DFT (LDA) gives the (11-20) surface plane of SnGe<sub>3</sub> [P3m1, trigonal] (slab thickness 4.2 Å, H-passivated) a computed band gap E<sub>g</sub> of 2.59 eV.